DFT results

crystal & symmetry & case & measured & theory & remark & result \\
\hline
hexagonal Sc$_{3}$PtAl$_{3}$Ge$_{2}$ & P-62m & (10-10) surface plane, top layer Sc, then Ge & - & r2SCAN meta-GGA & - & outer atoms move out from slab middle (Sc) -0.14 Å \\
Sr2Ir4AlSi3 & P-4m2 & (101) surface, ending in IrAl over IrSi & - & r2SCAN meta-GGA & - & work function 4.8 eV \\
monoclinic HfGe$_{2}$O$_{6}$ & C2/c & (100) surface plane, top layer O, then O and Ge and, on the other side, top layer O, then Hf & - & r2SCAN meta-GGA & - & mean surface energy 0.84 J/m²; filled surface states above valence top 0.33 eV; empty surface states below conduction bottom 0.82 eV; mean tensile surface stress averaged over directions 1.8 N/m \\
Cd3Te2Se & Cc & In on Cd's site, site 4a at 0.0 0.24 0.52 & - & HSE06 hybrid DFT & - & transition level above valence band (+1/0) 1.46 eV; transition level below conduction band (+1/0) 0.01 eV \\
CsCl-type YAg & - & (110) surface plane, top layer YAg, then YAg & - & r2SCAN meta-GGA & - & work function 3.4 eV \\
rhombohedral Ge$_{2}$Se$_{3}$ & R-3m & (0001) surface plane, top layer Se, then Ge & - & r2SCAN+rVV10 & - & surface energy 0.2 J/m² \\
orthorhombic Sc$_{3}$RuSi$_{3}$ & Pnma & (101) surface plane, top layer Ru, then ScSi & - & r2SCAN meta-GGA & - & outer atoms move out from slab middle (Ru) -0.52 Å \\
monoclinic Cu$_{2}$HgGeSe$_{2}$S$_{2}$ & C2 & Li$_{Hg}$ center, in the growth that favours it most & - & r2SCAN with HSE06 band edges & - & formation energy with Fermi level at valence band top (charge 0) 0.53 eV; formation energy with Fermi level at valence band top (charge -1) 0.55 eV \\
triclinic ordered Ba$_{0.25}$Sr$_{0.75}$CoO$_{3}$ & P1 & (011) surface plane, top layer 2 Sr, then 2 O, from the bulk band edges & - & r2SCAN+U & - & ionization potential 4.8 eV \\
orthorhombic Sc$_{2}$Se$_{3}$ & Fddd & Br$_{Se}$ center, site 16e at 0.37 0.12 0.12, in the growth that favours it most & - & r2SCAN with HSE06 band edges & further charges may be stable & formation energy with Fermi level at valence band top (charge +1) -1.07 eV; formation energy with Fermi level at valence band top (charge 0) 0.37 eV \\
KSi2P3 & C2/c & Dy on K's site, site 8f at 0.17 0.44 0.43, in the growth that favours it most & - & r2SCAN with HSE06 band edges & further charges may be stable & formation energy with Fermi level in mid gap 1.60 eV \\
BaMgNiF6 & P-31c & (10-10) surface, ending in half a plane of Ba2F4 over MgNi & - & r2SCAN+U & - & calculated gap at face 4.49 eV \\
orthorhombic BaCuScTe$_{2}$Se & Cmcm & F$_{Te}$ center & - & r2SCAN+rVV10 with HSE06 band edges & - & transition level above valence band (+1/0) 1.00 eV; transition level below conduction band (+1/0) 0.02 eV \\
Mg4P6N12S & I-43m & interstitial N & - & r2SCAN with HSE06 band edges & - & unpaired electrons (charge +1) 2; unpaired electrons (charge 0) 1; unpaired electrons (charge -1) 0.00; unpaired electrons (charge -3) 0.00 \\
cubic Ti$_{7}$SiN$_{8}$ & Fm-3m & dilute limit of Cu doping & - & r2SCAN meta-GGA & it replaces Si & heat of solution at saturation -0.03 eV; change of volume 3.1 Å³ per solute atom \\
orthorhombic HfO$_{2}$ & Pca2$_{1}$ & Sc$_{Hf}$-Sc$_{Hf}$ associate & - & HSE06 hybrid DFT & shallow levels aren't counted & lowest stable charge -2 e \\
wurtzite GaP & P63mc & C on P's site & GaP (F-43m): defect level above the valence band = 54 meV (for C, acceptor, P site); GaP (zincblende, F-43m): defect level above the valence band = 0.0543 eV (for C, shallow acceptor, P site) & HSE06 hybrid DFT & - & transition level above valence band (0/-1) 0.06 eV; transition level below conduction band (0/-1) 2.11 eV \\
monoclinic Bi$_{3}$SbSe$_{6}$ & P2$_{1}$/m & V$_{Bi}$ center, site 2e at 0.42 0.25 0.85, in the growth that favours it most & - & r2SCAN+rVV10 with HSE06 band edges & - & formation energy with Fermi level in mid gap 0.92 eV \\
orthorhombic BaTi$_{2}$O$_{5}$ & Pnma & Cl$_{O}$ center, site 4c at 0.1 0.25 0.92 & - & HSE06 hybrid DFT & further charges may be stable & transition level above valence band (+1/0) 3.94 eV; transition level below conduction band (+1/0) 0.60 eV \\
chalcopyrite MgGeSb$_{2}$ & - & Al$_{Ge}$ center & - & HSE06 hybrid DFT & - & transition level above valence band (0/-1) 0.02 eV; transition level below conduction band (0/-1) 0.98 eV \\
monoclinic ZrO2 & P21/c & Hf on Zr's site next to Si on Zr's site & - & r2SCAN meta-GGA & some electrons of Hf_Zr–Si_Zr(-2) may be the host's own & transition level above valence band (-1/-2) 4.20 eV \\
orthorhombic Sr$_{2}$Ge & Pnma & (100) surface plane, top layer Sr, then Sr, from the bulk band edges & - & HSE06 hybrid DFT & - & ionization potential 2.3 eV \\
rhombohedral YOF & - & neutral V$_{O}$ center, net charge 0 & - & RPA+ on r2SCAN's orbitals & this method missed its lab check & formation energy (against half a free O2 molecule) 7.25 eV \\
tetragonal ordered ZnTe$_{0.2}$Se$_{0.8}$ & I-4m2 & Al$_{Zn}$ center, site 4e at 0 0 0.4, in the growth that favours it most & - & r2SCAN with HSE06 band edges & - & formation energy with Fermi level at valence band top (charge +1) -1.18 eV; formation energy with Fermi level at valence band top (charge 0) 0.88 eV \\